Computed values

Q: What does DFT-PBEsol give for the antipolar Pbca phase of Hf0.5Zr0.5O2 with Sc and Ta substituted on 3.12% and 3.12% of the cation sites, respectively (stress-free, one quasi-random Hf15Zr15ScTaO64 cell) (remark: not checked against measurements)?
A: The energy relative to the polar Pca21 phase is -13.9 meV per formula unit.

Task: estimate the r²SCAN+rVV10 result for antipolar orthorhombic (Pbca) Hf0.5Zr0.5O2 doped with 6.25 cat.% Sc, charge-compensated by oxygen vacancies on 1.56% of the O sites (stress-free, one quasi-random Hf15Zr15Sc2O63 cell) (remark: not checked against measurements).
Answer: energy relative to the polar Pca21 phase -13.6 meV per formula unit

Task: estimate the DFT-r2SCAN result for ZrO2:Gd (18.8 cat%) in the monoclinic P21/c phase with compensating V_O on 4.69% of sites (stress-free, one quasi-random Zr26Gd6O61 cell) (remark: not checked against measurements; the polar phase is strongly distorted; a more distorted form of the stress-free polar phase is lower).
Answer: energy relative to the polar Pca21 phase -21.4 meV per formula unit

Q: What does DFT-r2SCAN give for monoclinic (P21/c) HfO2 with Zr on 50% of the cation sites, with the dopants filling adjacent cation planes in turn, normal to the polar phase's b axis (stress-free, Hf16Zr16O64 cell) (remark: not checked against measurements)?
A: The energy relative to the polar Pca21 phase is -55.3 meV per formula unit.